{"formula": "Co4PtRuSi6", "sg": "I-42m, No. 121", "xc": "DFT (PBEsol)", "density of states within about 0.4 eV of the Fermi level [states/eV per atom]": 0.658}
{"formula": "spinel Cr2HgS4", "case": "-2% [001] uniaxial strain", "observed": "unstrained Cr2HgS4 (Fd-3m): ordered moment = 2.71 μB (for Cr, 4.2 K)", "xc": "DFT (PBEsol)", "density of states within about 0.4 eV of the Fermi level [states/eV per atom]": 0.093, "spin polarisation near the Fermi level [%]": 39.55, "largest spin moment on one atom [μB]": 2.647, "energy relative to the unstrained cell [meV/atom]": 1.401, "uniaxial stress, positive in tension [GPa]": -1.173}
{"formula": "FeNi2Pt3", "sg": "P2/m, No. 10", "xc": "DFT (r2SCAN)", "density of states within about 0.4 eV of the Fermi level [states/eV per atom]": 0.852, "spin polarisation near the Fermi level [%]": -56.76, "largest spin moment on one atom [μB]": 3.272}
{"formula": "Cd7Pd3", "sg": "Im-3m, No. 229", "xc": "DFT (r2SCAN)", "density of states within about 0.4 eV of the Fermi level [states/eV per atom]": 0.370}
{"formula": "TiTa5Ru6", "sg": "P2/m", "xc": "AM05", "density of states within about 0.4 eV of the Fermi level [states/eV per atom]": 0.608}
{"formula": "GaMn3N", "sg": "Pm-3m, No. 221", "case": "spin-unpolarized", "xc": "DFT (LDA)", "density of states within about 0.4 eV of the Fermi level [states/eV per atom]": 1.430}
{"formula": "AuCrTe2", "sg": "P-3m1, No. 164", "xc": "DFT (LDA)", "density of states within about 0.4 eV of the Fermi level [states/eV per atom]": 0.458, "largest spin moment on one atom [μB]": 3.172}
{"formula": "Fe9PdPt2", "sg": "P4/mmm, No. 123", "case": "(100)-plane biaxial strain: +1.5%", "xc": "DFT (PBE)", "density of states within about 0.4 eV of the Fermi level [states/eV per atom]": 1.069, "spin polarisation near the Fermi level [%]": -57.17, "largest spin moment on one atom [μB]": 2.781, "energy relative to the unstrained cell [meV/atom]": 0.122, "mean in-plane stress, positive in tension [GPa]": 0.070}